Calculated properties

In3CuP2Te2 (P-4m2) by r2SCAN+rVV10 -> specific heat c_v at 298 K 0.258 J/g·K
GaNaCl4 (P212121) by r2SCAN+rVV10 -> specific heat c_v at 298 K 0.593 J/g·K